| formula | symmetry | functional | remark | elastic stiffness constant C11 [GPa] | elastic stiffness constant C12 [GPa] | elastic stiffness constant C44 [GPa] |
|---|---|---|---|---|---|---|
| LaSn | Pm-3m | WC | doubtful: the cell is unstable against strain in DFT | -1.41 | 85.89 | -5.98 |